Computed values

Crystal & Symmetry & System & Functional & Remark & Formation energy [eV] \\
\hline
Ru2PtAl3 & Cmmm, No. 65 & neutral Al vacancy (V_Al) (14-fold site), 24-atom cell, μi = μi(pure element) & DFT (PBEsol) & - & 4.54 \\
KNiRhCl6 & P312, No. 149 & neutral Cl vacancy (V_Cl), 27-atom cell, μi = μi(pure element) & PET-OMat-S (machine-learned potential) & - & 2.31 \\
Pt4Pd5Ge4 & P-1, No. 2 & neutral Pt vacancy (V_Pt), 26-atom cell, μi = μi(pure element) & PET-OMat-S (machine-learned potential) & - & 0.67 \\
Hf3Cu4Si2 & P-62m, No. 189 & neutral Cu vacancy (V_Cu) (9-fold site), 27-atom cell, μi = μi(pure element) & HSE06 hybrid DFT & doubtful: it includes the strain energy of another functional's geometry & 0.91 \\
La2Ta2O5Se2 & I4/mmm, No. 139 & neutral Ta vacancy (V_Ta), 33-atom cell, μi = μi(pure element) & r2SCAN meta-GGA & - & -0.67 \\
TaFe2Al & P4/mmm, No. 123 & neutral Fe vacancy (V_Fe), 32-atom cell, μi = μi(pure element) & MACE-MPA-0 (machine-learned potential) & - & 1.47 \\
Y8GeSe3S3 & R-3m & neutral Y vacancy (5-fold site), 30-atom cell, from the pure elements & DFT (PBEsol) & - & 2.60 \\
MgPb3S4 & C2/m, No. 12 & neutral Pb vacancy (V_Pb) (site 3 of 3), 48-atom cell, μi = μi(pure element) & r2SCAN meta-GGA & - & 2.27 \\
SrPdZnGa & R3m, No. 160 & neutral Sr vacancy (V_Sr), 32-atom cell, μi = μi(pure element) & r2SCAN+SOC & doubtful: it includes the strain energy of another functional's geometry & 2.68 \\
La2PtZn3Ga4 & P-4m2, No. 115 & neutral Pt vacancy (V_Pt), 40-atom cell, μi = μi(pure element) & DFT (PBEsol) & - & 2.21 \\
InGa3Al2P6 & C222 & neutral Ga interstitial, 24-atom cell, from the pure elements & SOGGA & doubtful: it includes the strain energy of another functional's geometry & 3.02 \\
In2GaP2As & Pm & neutral In vacancy (site 2 of 4), 24-atom cell, from the pure elements & AM05 & doubtful: it includes the strain energy of another functional's geometry & 3.85 \\
ordered Cd0.125Hg0.75Zn0.125S & P-42m, No. 111 & neutral Zn on the Hg site (Zn_Hg) (site 3 of 3), 32-atom cell, μi = μi(pure element) & HSE06 hybrid DFT & doubtful: it includes the strain energy of another functional's geometry & -1.26 \\
InGaAlSb3 & Pm, No. 6 & neutral In vacancy (V_In) (site 1 of 2), 48-atom cell, μi = μi(pure element) & r2SCAN meta-GGA & doubtful & 2.16 \\
Hf6NiSe2 & P31m, No. 157 & neutral interstitial H (H_i), 27-atom cell, μi = μi(pure element) & DFT-LDA & doubtful: it includes the strain energy of another functional's geometry & -0.62 \\
BaPt2As2 & I4/mmm, No. 139 & neutral interstitial H (H_i), 25-atom cell, μi = μi(pure element) & HSE06 hybrid DFT & doubtful: it includes the strain energy of another functional's geometry & -0.23 \\
KLiZnTe2 & I-4m2, No. 119 & neutral Te on the Zn site (Te_Zn), 25-atom cell, μi = μi(pure element) & PET-OMat-S (machine-learned potential) & - & 2.02 \\
PbSnS2 & R-3m, No. 166 & neutral Sn vacancy (V_Sn), 32-atom cell, μi = μi(pure element) & r2SCAN meta-GGA & - & 0.56 \\
ordered In0.125Ga0.875As0.25Sb0.75 & P1, No. 1 & neutral As vacancy (V_As) (next to 2 Ga and 2 In), 32-atom cell, μi = μi(pure element) & HSE06 hybrid DFT & doubtful: it includes the strain energy of another functional's geometry & 2.76 \\
Hf4ZrCN4 & I4mm, No. 107 & neutral C vacancy (V_C), 50-atom cell, μi = μi(pure element) & DFT (PBEsol) & - & 1.72 \\
Hf5Pt3 & I4/mcm & neutral Hf vacancy (4-fold site), 32-atom cell, Hf-rich & r2SCAN+SOC & doubtful: it includes the strain energy of another functional's geometry & 1.65 \\
Ga2AlN3 & P-4m2, No. 115 & neutral Ga vacancy (V_Ga) (site 3 of 3), 48-atom cell, μi = μi(pure element) & WC & doubtful: it includes the strain energy of another functional's geometry & 7.55 \\
Ca2MgPt4Si3 & P-4m2, No. 115 & neutral Si on the Pt site (Si_Pt) (site 2 of 3), 30-atom cell, μi = μi(pure element) & PET-OMAD-S (machine-learned potential) & - & 1.35 \\
PbHgZn2Te4 & Pmm2 & neutral Hg-on-Pb antisite, 32-atom cell, from the pure elements & SevenNet-l3i5+D3(BJ) (machine-learned potential) & - & -0.06 \\
La3Bi2Te & P-3m1 & neutral Bi-on-Te antisite, 24-atom cell, from the pure elements & DFT-LDA & doubtful: it includes the strain energy of another functional's geometry & 0.96 \\
CaZnGe & P63/mmc, No. 194 & neutral Ge vacancy (V_Ge), 24-atom cell, μi = μi(pure element) & SevenNet-l3i5 (machine-learned potential) & - & 1.82 \\
MgCd4Zn3S8 & Cm & neutral S vacancy (site 8 of 8), 32-atom cell, from the pure elements & HSE06 hybrid DFT & - & 3.10 \\
YSc3C2S2 & P3m1, No. 156 & neutral interstitial C (C_i), 32-atom cell, μi = μi(pure element) & HSE06 hybrid DFT & doubtful: it includes the strain energy of another functional's geometry & 1.61 \\
La4Ir3Cu & Pmm2, No. 25 & neutral La on the Ir site (La_Ir) (site 1 of 3), 32-atom cell, μi = μi(pure element) & PET-OMAD-S (machine-learned potential) & doubtful: it relaxed to a cell whose proportions differ from the given one's by over 8% & 0.26 \\
ordered GaTe0.375Se0.125S0.5 & P1, No. 1 & neutral S on the Te site (S_Te) (site 3 of 3), 32-atom cell, μi = μi(pure element) & HSE06+D3(BJ) & doubtful: it includes the strain energy of another functional's geometry & -0.58 \\
Ni2Si (dinickel silicide) & Pmmn, No. 59 & neutral Ni vacancy (V_Ni) (12-fold site), Si-rich limit, 36-atom supercell & PET-OMAD-S (machine-learned potential) & - & 0.30 \\
NbWCN & Cm, No. 8 & neutral W vacancy (V_W) (site 2 of 2), 24-atom cell, μi = μi(pure element) & DFT (PBEsol) & - & 4.41 \\